First-principles data

1. Au2Ge2La [No. 139], cadmium incorporated on the gold sublattice, substitution level 1/10: HISS electronic density of states near the Fermi level (within about 0.4 eV) 0.188 states/eV per atom